First-principles data

| Formula | Functional | W_sep [J/m2] | Minimum distance across the interface d_min [Å] | Contact potential difference [eV] |
|---|---|---|---|---|
| Pm-3m LuPd(110) on P4/nmm PaAs2(001) | r2SCAN+rVV10 | 1.90 | 2.55 | -1.07 |